Simulation summary

| formula | symmetry | case | functional | remark | result |
|---|---|---|---|---|---|
| GdCuGa3 (100) | I4mm | d_slab = 4.1 Å | HSE06 hybrid DFT | - | spin polarization ratio near the Fermi energy -22.38 %; largest atomic spin magnetic moment 7.146 Bohr magnetons |
| Mn2V3O8 | C2/m | neutral antisite Mn on the vanadium sublattice (site 1 of 2), supercell of 26 atoms | DFT (PBEsol) | - | spin polarization ratio near the Fermi energy 31.03 %; net μ_spin per cell 23.25 Bohr magnetons; largest atomic spin magnetic moment 3.906 Bohr magnetons |
| manganese metal (Mn) | I-43m | substitutional Co (site 1 of 4), 1 in every 29 substituted | DFT (PBEsol) | - | spin polarization ratio near the Fermi energy 3.47 % |
| CoAg | P-3m1 | Fe substituting for Co (3-fold site), 6.25% Fe | r2SCAN+rVV10 | doubtful: differences from other cells or methods may come from unequal k-meshes, smearings or other settings | spin polarization ratio near the Fermi energy -52.20 %; net μ_spin per cell 31.33 Bohr magnetons |
| Nb3WCo2 | P4/mmm | - | optB88-vdW | doubtful: the result may owe much to the strain of another method's geometry | spin polarization ratio near the Fermi energy 10.37 %; largest atomic spin magnetic moment 1.262 Bohr magnetons |
| L12 TiPd3 | - | Fe-for-Ti substitution, 1 in every 8 substituted | DFT (PBEsol) | - | spin polarization ratio near the Fermi energy -27.24 %; net μ_spin per cell 4.583 Bohr magnetons; largest atomic spin magnetic moment 3.436 Bohr magnetons |
| La2Fe2GeSi | P4mm | neutral Fe-on-Ge antisite, 24-atom cell | r2SCAN+rVV10 | - | spin polarization ratio near the Fermi energy -44.74 %; largest atomic spin magnetic moment 2.817 Bohr magnetons |
| CoNiCu4 (010) | Cm | d_slab = 3.7 Å | HSE06 hybrid DFT | doubtful | spin polarization ratio near the Fermi energy -11.32 % |